Simulation summary

DD-PBE0 on HSE06 geometries predicts that the Ti-S pair (TiAl–SN) in wurtzite AlN (charge +1, spin 1/2, about Cs symmetry, nucleus: Al with 4 N at 1.86 to 1.91 Å, 3.26 Å from the atom with the most spin, mean of 2 alike) (remark: the isotropic part lacks core polarization) has an a_iso(²⁷Al) of 4.87 MHz and a ²⁷Al dipolar hyperfine coupling b (A∥ = a_iso + 2b) of 0.76 MHz.

DD-PBE0 on HSE06 geometries predicts that substitutional Ir on the Al site (IrAl) in α-Al2O3 in #167 (charge -2, spin 1, about C3 symmetry, nucleus: Al with 6 O at 1.78 to 2.00 Å, 3.63 Å from the atom with the most spin, mean of 3 alike) (remark: this charge is never the stable one; the isotropic part lacks core polarization) has an a_iso(²⁷Al) of 1.50 MHz and a ²⁷Al dipolar hyperfine coupling b (A∥ = a_iso + 2b) of 0.41 MHz.